First-principles data

A vacancy–nitrogen defect pair (V_O–N_O) in rhombohedral AlLaO3 (C1-symmetric defect with net charge +3) was studied in PBEsol at r²SCAN's lattice, where its nitrogen–oxygen bond distance in the defect center equals 1.600 Å.
Gold substituting for gallium (Au_Ga) in hexagonal GaN (charge -1, spin 1/2, about C3v symmetry, nucleus: N with 4 Ga at 1.96 Å, 3.2 Å from the atom with the most spin) was studied in HSE06, where its nitrogen-14 hyperfine interaction tensor eigenvalue closest to zero equals 7.71 MHz, its ¹⁴N principal hyperfine coupling constant (middle by magnitude) equals 7.71 MHz, its largest-magnitude principal component of the nitrogen-14 hyperfine interaction equals 10.0 MHz and its core contribution to A_iso(¹⁴N) equals -0.53 MHz.
an interstitial H atom near the interface of an Al2O3 layer on Si(001) (0.5 Å into the amorphous Al2O3 from interface 1, the upper (001) face of Si against Al2O3, bonded to 1 O at charge +1, bonded to 1 Al at charge -1) was studied in HSE06 (remark: one site in one model; its depth differs with its charge; this method missed its lab check), where its E(+1/-1) − E_V, with E_V of Si equals 1.04 eV, its E_CBM(Si) − ε(+1/-1) equals 0.09 eV, its thermodynamic transition level ε(+1/-1) relative to the valence band maximum of amorphous Al2O3 equals 3.27 eV and its depth of the (+1/-1) defect level below the conduction band edge of amorphous Al2O3 equals 2.17 eV.
Within ωB97X-D3(BJ), the encounter complex in the gas-phase protolytic reaction of SnCl2 with CH3CH2OH yielding Sn(CH3CH2O)Cl and HCl (total electron spin 0) is found to have a separation of the hydrogen and chlorine atoms between which the reaction forms a bond of 2.52 Å and a H-Cl MBO (bond formed on reaction) of 0.05.
An O atom (bonded to 2 In and 2 Zn; 3.81 Å from the defect) at an O vacancy holding one H (charge +1; as H on metal; the missing O was bonded to 3 In; nearest metals In at 1.9 Å, In at 2.3 Å, In at 2.6 Å, Zn at 3.3 Å and Zn at 3.3 Å) in indium zinc oxide (amorphous, 1 In per 1 Zn) was studied in r²SCAN (remark: such values missed their lab check; a learned potential made the glass; includes a lasting rearrangement of the glass), where its ¹⁷O QCC (C_Q) equals -1.26 MHz and its electric-field-gradient (EFG) asymmetry η equals 0.66.
Within PBEsol, zinc and titanium co-doped AlN, hexagonal BN-like polymorph with planarity enforced, 8.33% and 8.33% of cation sites respectively (Al40Zn4Ti4N48 SQS supercell, one configuration, coherent with wurtzite (0001) at -2% biaxial strain) (remark: the same calculation in HSE06 missed its lab check) is found to have a computed band gap (counting any defect levels) of 1.22 eV.
Within HSE06 on r²SCAN geometries, a knocked-on arsenic atom in AlAs in #216 (one simulation of a primary knock-on atom with 4 bonds to aluminum, 0 K cell of 144 atoms, launched with 13.1 eV roughly 3° off [100] and 52° from head-on toward a bonded neighbor, launch line passing 1.9 Å from the aluminum atom 4.3 Å ahead) (remark: not checked against measurements) is found to have a stored energy E_stored of the displacement damage after structural relaxation of 5.66 eV.
An Al atom (in C2H6Al; bonded to 2 C, and to N and Ti of the surface) of the adsorbed product of the step AlMe3 → AlMe2* + Me* on bare TiN(100) (coverage 0.86 per nm²) was studied in RPBE ΔSCF on r²SCAN+rVV10 geometries (remark: its lab check passed, but had no case like this; the program warned about the relaxation's electronic state; its calibration, in a metal, may not carry over; the product may have lower forms), where its Al 2p3/2 core-level binding energy (CLBE, Fermi-level reference, aligned to one measured peak) equals 72.58 eV.
a Si dangling bond back-bonded to three Si atoms near the HfO2/Si(001) interface (0.6 Å into the Si from interface 1, the upper (001) face of Si against HfO2, total charge 0, reaction: Si-H + NH3 → Si-NH2 + H2) was studied in r²SCAN (remark: one path at one site in one model; the bonds that change differ from those named; not checked against measurements), where its forward barrier height equals 0.35 eV, its activation energy for the reverse reaction, E_a,r equals 0.54 eV and its ΔE_rxn equals -0.20 eV.
Within binary-encounter-Bethe (BEB) theory on G0W0 levels//ωB97X-D3(BJ), gaseous GeH(OMe) (name: hydrido(methoxo)germanium) (remark: not checked against measurements) is found to have a Maxwellian electron-impact ionization rate coefficient at T_e = 2 eV of 3.3e-16 m³/s, a Maxwellian electron-impact ionization rate coefficient at T_e = 3 eV of 2.4e-15 m³/s, a Maxwellian electron-impact ionization rate coefficient at T_e = 5 eV of 1.4e-14 m³/s and a Maxwellian electron-impact ionization rate coefficient at T_e = 10 eV of 6.8e-14 m³/s.
Within DD-PBE0 on HSE06 geometries, Cu on Hf's site in HfSiO4 in I41/amd (charge -2, spin 1/2, about C2v symmetry, nucleus: Hf with 8 O at 2.01 to 2.30 Å, 3.57 Å from the atom with the most spin, mean of 2 alike) is found to have an atomic spin population (Voronoi partitioning) of 0.000 electrons.
Within r²SCAN ΔSCF on r²SCAN+rVV10 geometries, an O atom (bonded to C, and to Al of the surface; O-C 1.19 Å, O-surface Al 1.97 Å) of intact adsorbed CoCp(CO)2 on bare AlN (10-10) substrate (adsorbed at an areal density of 1.08/nm²) (remark: its lab check passed, but had no case like this) is found to have an E_B(O 1s) (adsorbate-free surface E_vac = 0, calibrated to one experimental line) of 538.55 eV.
Within HSE06 on r²SCAN geometries, an O atom (bonded to 2 In and 2 Zn; 2.75 Å from the defect) at an O vacancy holding one H (charge +1; as H on metal; the missing O was bonded to 2 In and 2 Zn; nearest metals In at 1.9 Å, Zn at 2.0 Å, Zn at 2.4 Å, In at 2.6 Å and Ga at 3.5 Å) in amorphous 5:1:3 indium-gallium-zinc oxide (remark: such values missed their lab check; a learned potential made the glass) is found to have a ¹⁷O QCC (C_Q) of 2.66 MHz.
Within r²SCAN+rVV10, substitutional W at the Co site of the coincident-site heterointerface between Si-terminated CoSi2(111) and a two-layer graphene stack (one solute atom in 1.10 nm², cells matched 3:7 at the surfaces, in-plane twist 10.9°, graphene strains 0.1% and 0.1%) (remark: not checked against measurements; an idealized interface, with no sites tried inside the graphene) is found to have a free-surface segregation energy from its most stable form, off the lattice sites beside an empty Co site, in bulk CoSi2 (negative if bound) (solute on the CoSi2 fracture surface) of -0.71 eV.
The etch step (*NH)(*O)SiF2 + HF(g) + NH3(g) → (*NH)SiF3 + *OH + NH3(g) (HF breaking the Si-O back bond, with NH3 as the proton's relay; once the site has reacted with 1 HF) on a-Si2N2O with coverages of 1.7 nm⁻² for NH2, 3.4 nm⁻² for OH and 3.4 nm⁻² for NH (reacting Si with initial Si–F 1.58, 1.60 Å, Si–O 1.62 Å and Si–N 1.68 Å, 1.62 Å bond cleaved, 1.18 nm² supercell) was studied in r²SCAN+rVV10 (remark: a proton is already shared or passed in the adsorbed state; one patch of a glass that a learned potential made; one site of one small amorphous model; the surface is metastable, as it has a lower form), where its barrier ZPE correction (referenced to the adsorbed initial state) equals 0.10 eV and its ZPVE correction to ΔE_coads of the two molecules in the pre-reaction state equals 0.13 eV.
Within binary-encounter-Bethe (BEB) theory on G0W0 levels//ωB97X-D3(BJ), gaseous AlCpCl (name: chloro(cyclopentadienyl)aluminium) (remark: not checked against measurements) is found to have an electron-impact total ionization cross section (TICS) at 8 eV of 0.131 Å², an electron-impact total ionization cross section (TICS) at 10 eV of 0.618 Å², an electron-impact total ionization cross section (TICS) at 12 eV of 1.72 Å², an electron-impact total ionization cross section (TICS) at 15 eV of 4.02 Å², an electron-impact total ionization cross section (TICS) at 20 eV of 8.18 Å² and an electron-impact total ionization cross section (TICS) at 30 eV of 13.8 Å².
TiI4 adsorbed on Al-terminated γ-TiAl(110) precovered with 6.6 I per nm² (A = 1.37 nm²) was studied in rev-vdW-DF2 (remark: the surface itself rearranges; may include a further rebuilding of the surface), where its total net Bader charge summed over the adsorbate atoms equals -0.02 e, its adsorption-induced work function change equals -0.02 eV and its highest adsorbate normal-mode frequency (harmonic approximation) equals 319 1/cm.
Within r²SCAN+rVV10, the band of the rock of CH3 bonded to three Mo (mixed with the symmetric Mo-C stretch of CH3 bonded to three Mo; the lower in wavenumber of 2 such; one mode per cell) at the reacting site after the step NMe2* → NMe* + CH3* (earlier: NMe2 is adsorbed alone) on clean Mo(110) surface (simulation cell of 1.1 nm²) (remark: such values missed their lab check in r2SCAN+rVV10; the product may have lower forms) is found to have a vibrational frequency in the harmonic approximation of 467 1/cm.
Within RPBE//r²SCAN+rVV10, the reaction Al* + 3 F* + 2 Hacnac(g) → Al vacancy + AlF(acnac)2(g) + 2 HF(g) (acnac = 4-iminopent-2-en-2-olate) at a top Al atom (originally bonded to 5 F) on α-AlF3(01-12) at its fivefold site (1.92 nm² cell) (remark: r2SCAN+rVV10 missed its lab check on which materials etch) is found to have an energy of the overall reaction per atom removed of 2.93 eV.
An O atom (bonded to 1 In and 2 Ga; 2.80 Å from the defect) at an O vacancy holding two H (charge 0; as two H on metals; the missing O was bonded to 2 In and 1 Ga; nearest metals Ga at 1.8 Å, In at 2.1 Å, In at 2.5 Å, Ga at 3.0 Å and Zn at 3.0 Å) in amorphous 2:3:1 indium-gallium-zinc oxide was studied in LAK on r²SCAN geometries (remark: such values missed their lab check; a learned potential made the glass), where its ¹⁷O QCC (C_Q) equals 5.42 MHz.
Within PBE0-D3(BJ) on r²SCAN+rVV10 geometries, the reaction Ge-Ge + H2O → Ge-OH + H-Ge of one molecule with one Ge-Ge bond in glassy GeSe (for a typical Ge–Ge bond of 2.47 Å, with 2 Se and 2 Ge neighbors on the attacked atom and 2 Se and 2 Ge on the leaving atom, whose other bonds make angles of 91°, 102° and 151° with this bond) (remark: not checked against measurements; a learned potential made the glass) is found to have a relative energy ΔE of the reactant complex (free gas + empty glass = 0) of -0.48 eV.
Within rev-vdW-DF2, an ordered monolayer of the carboxylic acid C8H8O2 (R-COOH → RCOO* + ½ H2, R = benzyl) on bare Ru(0001) surface (4.54 molecules/nm², 2 per cell) (remark: this kind of calculation missed its lab check; such tilts were far too large) is found to have an average cant angle of the tails, measured from the surface normal of 55.5 degrees.
The band of the Si-O stretch of O bonded to Hf and Si (mixed with the Hf-O stretch of O bonded to Hf and Si; one mode per cell) at the reacting site after the step O-SiMe3* + HfCl4 → O-HfCl3* + SiMe3Cl (earlier: SiMe3(NMe2) binds at O-H and loses NMe2 as HNMe2) on α-cristobalite SiO2(101) with 4.9 single silanols per nm² (1.6 nm² cell) was studied in PBEsol (remark: not checked against measurements; the product may have lower forms; rough, from few k-points), where its IR band intensity per simulation cell (sum over both field directions parallel to the surface) equals 240 km/mol.
Within PBEsol, H migration along the Ti-terminated Al(111)/TiN(111) coincidence interface (surface cell ratio 13:12, misorientation 16.1°, ε1 = -1.7% and ε2 = -1.7% in TiN) (remark: the same calculation in r2SCAN missed its lab check; an idealized interface) is found to have an activation energy for migration of interstitial H along [-101] of 0.39 eV and an activation energy for migration of interstitial H along [1-21] of 0.39 eV.